Simulation summary

r²SCAN run on orthorhombic ZrWMo in Imma finished: density of states at the Fermi energy including spin-orbit interaction = 0.47 per eV per atom
r2SCAN+rVV10 run on monoclinic AcGaSe3 in C2/m finished: hole effective mass along [010] = 0.55 m₀, effective mass of holes at 21° to the ab-plane normal = 0.93 m₀, hole effective mass along [10−1] = 1.3 m₀
r²SCAN run on monoclinic YSc3Zr2N6 in C2/m finished: position of the reflectivity dip = 580 nm, dip reflectance = 2 %
r2SCAN+U shifted to the HSE06 gap run on MgWF6 in R-3 finished: refractive index n (λ → ∞) = 1.53, electronic dielectric constant = 2.33, n(589 nm) = 1.55, birefringence in the long-wavelength limit = 0.005, birefringence at a wavelength of 589 nm = 0.027, photon energy hν at the 1 per micron onset of direct absorption = 2.20 eV
r²SCAN run on tetragonal Sc2InAl2 in P4/mbm finished: average volume per atom = 20 Å³/atom
r²SCAN run on trigonal La2MgZn6 in P-3m1 finished: 400–700 nm absorption cross section per volume of a sphere in water in the small-particle limit = 17 μm²/μm³, 700–1350 nm absorption cross section per volume of a sphere in water in the small-particle limit = 4.2 μm²/μm³
r2SCAN+U shifted to the HSE06 gap run on Cs3UBr2Cl6 in C2/m finished: refractive index n (λ → ∞) = 1.73, electronic dielectric constant = 3.01, n(589 nm) = 2.02, birefringence in the long-wavelength limit = 0.103, birefringence at a wavelength of 589 nm = 0.299, photon energy hν at the 1 per micron onset of direct absorption = 2.04 eV
HSE run on Mn(SO4)F in P-1 finished: calculated minimum direct band gap = 3.00 eV
r²SCAN run on HfVCAs in P63mc finished: abs(CQ) for V = 2.15 MHz, highest nuclear quadrupole resonance frequency of vanadium = 0.460 MHz, EFG tensor eigenvalue Vzz for C = 0.19 ×10²¹ V/m², (Vxx − Vyy)/Vzz at the C site = 0.00, EFG tensor eigenvalue Vzz for As = -7.21 ×10²¹ V/m², (Vxx − Vyy)/Vzz at the As site = 0.00
r²SCAN run on IrPt2Zn6 in C2/m finished: compression modulus = 150 GPa
r²SCAN run on tetragonal Mn2O2Se in I4/mmm finished: reflectance at 450 nm = 53 %, reflectance at 550 nm = 65 %, reflectance at 633 nm = 68 %, reflectance at 650 nm = 68 %
r²SCAN run on hexagonal SrScGa4 in P6/mmm finished: g(EF) = 0.28 per eV per atom
r²SCAN run on tetragonal CaAg6Sn2 in P4/mmm finished: mean imaginary part of the interband dielectric function from 800 to 2500 nm = 29
r²SCAN run on monoclinic Sc6C2O in C2/m finished: mean Sc Bader volume = 15.8 Å3, mean C Bader volume = 18.6 Å3, mean O Bader volume = 13.2 Å3
r2SCAN+U run on monoclinic K2NiCl2F2 in C2/m finished: average volume per atom = 20 Å³/atom
r²SCAN run on tetragonal Ba5Si3F in I4/mcm finished: real part of the relative permittivity at 633 nm = 3.4, imaginary relative permittivity (2nk) at 633 nm = 15
r²SCAN run on monoclinic Sr6Ag3Zn in P2_1/m finished: enthalpy of formation = -0.2 eV per atom
r²SCAN run on orthorhombic Y2Pt5Au in Pbam finished: elastic modulus c11 = 281 GPa, elastic modulus c12 = 110 GPa, elastic modulus c13 = 137 GPa, elastic modulus c22 = 285 GPa, elastic modulus c23 = 136 GPa, elastic modulus c33 = 248 GPa
r²SCAN run on orthorhombic Y2Ni3P in Fmmm finished: reflectance at 450 nm = 57 %, reflectance at 550 nm = 62 %, reflectance at 633 nm = 64 %, reflectance at 650 nm = 64 %
r2SCAN+rVV10 run on C8H12O4 in P-1 finished: hole effective mass along a direction 5° from [101] = 1.9 m₀, hole effective mass along a direction 17° from [11−1] = 2.2 m₀, hole effective mass along a direction 12° from [1−1−1] = 16 m₀
HSE run on AlSBr in C2/m finished: calculated minimum direct band gap = 4.29 eV, calculated band gap with SOC = 4.21 eV
r²SCAN run on tetragonal Y5ZnAl4 in P4/mmm finished: calculated energy band gap = 0.0 eV
r2SCAN+rVV10 run on tetragonal Ba2PaSbS6 in P4/mmm finished: calculated energy band gap = 0.0 eV
r2SCAN+rVV10 run on LaAgSnSe3 in P21/m, 119Sn Mössbauer spectrum finished: Sn isomer shift relative to CaSnO3 or SnO2 = 3.85 mm/s, Mössbauer quadrupole splitting of tin = 0.68 mm/s, EFG tensor eigenvalue Vzz for Sn = -8.16 ×10²¹ V/m², (Vxx − Vyy)/Vzz at the Sn site = 0.05